First-principles data

| Formula | Symmetry | System | Functional | Remark | Result | measured |
|---|---|---|---|---|---|---|
| Ba2SiVS6 | P-3m1, no. 164 | - | PBEsol | - | N(E) within ~0.2 eV of E_F 0.375 states/eV per atom; spin polarization ratio near the Fermi energy 97.26 %; largest local spin magnetic moment μ_spin 0.978 μ_B | - |
| Ti5CN4 | I4/m | on the lattice of Hf5CN4 | SCAN | - | N(E) within ~0.2 eV of E_F 0.420 states/eV per atom | - |
| cubic perovskite LaCoO3 | - | at 1.5 gigapascals | PW91 | - | N(E) within ~0.2 eV of E_F 0.758 states/eV per atom; spin polarization ratio near the Fermi energy -76.59 %; largest local spin magnetic moment μ_spin 1.188 μ_B | - |
| FeCo2Pt | Pmm2 | +0.8% uniaxial strain along [010] | AM05 | - | N(E) within ~0.2 eV of E_F 0.922 states/eV per atom; spin polarization ratio near the Fermi energy -55.97 %; largest local spin magnetic moment μ_spin 2.736 μ_B | - |
| AgGaSSe | P3m1 | - | PBE+D3(BJ) | - | N(E) within ~0.2 eV of E_F 0.397 states/eV per atom | - |
| Hf3Zr4Ge | Pmm2, no. 25 | - | PBE | - | N(E) within ~0.2 eV of E_F 0.996 states/eV per atom | - |
| LaPtZnGa | R3m, no. 160 | - | r2SCAN | - | N(E) within ~0.2 eV of E_F 0.584 states/eV per atom; ⟨v_F⟩ 4.106 10⁵ m/s | - |
| TaNb3N4 | P-6m2, no. 187 | uniaxially strained by -0.75% along [0001] | PW91 | - | N(E) within ~0.2 eV of E_F 0.097 states/eV per atom | - |
| MnFeNi2 | Pmmm, no. 47 | +2% biaxial strain parallel to (100) | r2SCAN | - | N(E) within ~0.2 eV of E_F 0.536 states/eV per atom; ⟨v_F⟩ 4.963 10⁵ m/s; spin polarization ratio near the Fermi energy -45.95 %; largest local spin magnetic moment μ_spin 3.820 μ_B | - |
| TiCr2Ge6 | C222, no. 21 | -1.5% biaxial strain parallel to (001) | BLYP | doubtful | N(E) within ~0.2 eV of E_F 0.442 states/eV per atom; spin polarization ratio near the Fermi energy -0.53 % | - |
| VPtSi | F-43m, no. 216 | in the unit cell of VCoSi | rSCAN | - | N(E) within ~0.2 eV of E_F 0.502 states/eV per atom; ⟨v_F⟩ 2.583 10⁵ m/s; spin polarization ratio near the Fermi energy 84.43 %; largest local spin magnetic moment μ_spin 0.920 μ_B | - |
| CdTiO2S | P4/mmm, no. 123 | in the unit cell of PbTiO2S | optB88-vdW | - | N(E) within ~0.2 eV of E_F 0.163 states/eV per atom | - |
| Ir2CoNiSi4 | Pm, no. 6 | shear strain of +5.4% between the [001] and [010] directions | r2SCAN | doubtful | N(E) within ~0.2 eV of E_F 0.222 states/eV per atom | - |
| BaN2 | C2/c, no. 15 | uniaxially strained by -3.6% along [100] | PBE+D4 | - | N(E) within ~0.2 eV of E_F 0.503 states/eV per atom | - |
| Fe2CoNi | P4/mmm | +1% biaxial strain in the (001) plane | PW91 | - | N(E) within ~0.2 eV of E_F 1.035 states/eV per atom; ⟨v_F⟩ 2.909 10⁵ m/s; spin polarization ratio near the Fermi energy -70.88 %; largest local spin magnetic moment μ_spin 2.679 μ_B | - |
| Hf3W3Ga2 | R32 | +1.5% biaxial strain in the (0001) plane | AM05 | - | N(E) within ~0.2 eV of E_F 0.996 states/eV per atom | - |
| Co2Si | P63/mmc, no. 194 | at 3 gigapascals | LDA | - | N(E) within ~0.2 eV of E_F 0.937 states/eV per atom | - |
| Fe4Co2PtNi | C2/m, no. 12 | - | PBEsol | - | N(E) within ~0.2 eV of E_F 0.886 states/eV per atom; spin polarization ratio near the Fermi energy -58.88 %; largest local spin magnetic moment μ_spin 2.680 μ_B | - |
| PtReS3Se | P3m1 | - | TPSS | - | N(E) within ~0.2 eV of E_F 0.868 states/eV per atom | - |
| TaWAs2 | Pmm2, no. 25 | ε = -1.5% along [001], all other strain components zero | LDA | - | N(E) within ~0.2 eV of E_F 0.385 states/eV per atom; ⟨v_F⟩ 4.784 10⁵ m/s | - |
| HfTiNbN3 | I4mm, no. 107 | uniaxially strained by +1% along [110] | r2SCAN+SOC | - | N(E) within ~0.2 eV of E_F 0.367 states/eV per atom | - |
| Bi2FeAlO6 | P4/mmm, no. 123 | at 6 gigapascals | r2SCAN | - | N(E) within ~0.2 eV of E_F 0.253 states/eV per atom; spin polarization ratio near the Fermi energy -61.44 % | - |
| L12 Fe3Pt | - | +2.4% biaxial (001) strain at constant perpendicular cell length | PBE | - | N(E) within ~0.2 eV of E_F 1.110 states/eV per atom; ⟨v_F⟩ 3.088 10⁵ m/s; spin polarization ratio near the Fermi energy -62.53 %; largest local spin magnetic moment μ_spin 2.787 μ_B | unstrained Fe3Pt (ordered fcc, Pm-3m): ordered moment = 2.7 μB (for Fe) |
| Pd3NiGe4 | Pm | at 7.5 GPa | PBE | - | N(E) within ~0.2 eV of E_F 0.287 states/eV per atom | - |
| TaCuS2 | P63mc, no. 186 | -3% biaxial strain parallel to (0001) | PBE | - | N(E) within ~0.2 eV of E_F 0.032 states/eV per atom; total energy per atom referenced to zero strain 19.24 meV atom⁻¹; avg. in-plane stress (+ = tension) -6.299 GPa | - |
| kappa-carbide AlCo3C | - | - | TPSS | doubtful | N(E) within ~0.2 eV of E_F 0.489 states/eV per atom | - |
| Ti4VCrC4 | C2/m | -3.6% biaxial strain in the (001) plane, other dimensions held | r2SCAN | - | N(E) within ~0.2 eV of E_F 0.443 states/eV per atom | - |
| Fe2Co3Ni3 | P4mm, no. 99 | uniaxially strained by +1% along [001] | PBE | - | N(E) within ~0.2 eV of E_F 0.783 states/eV per atom; spin polarization ratio near the Fermi energy -58.32 %; largest local spin magnetic moment μ_spin 2.681 μ_B | - |
| RhCuAl4 | P4/mmm, no. 123 | at 12 gigapascals | PBEsol | - | N(E) within ~0.2 eV of E_F 0.421 states/eV per atom | - |
| CsV2P2 | I4/mmm, no. 139 | - | PBE | - | N(E) within ~0.2 eV of E_F 0.861 states/eV per atom | - |
| Ag5CuSn2 | Pmm2, no. 25 | - | vdW-DF-cx | - | N(E) within ~0.2 eV of E_F 0.278 states/eV per atom | - |
| β′-TaRu | - | input structure: Cmmm, No. 65 | PBE | - | N(E) within ~0.2 eV of E_F 0.998 states/eV per atom; ⟨v_F⟩ 4.927 10⁵ m/s | - |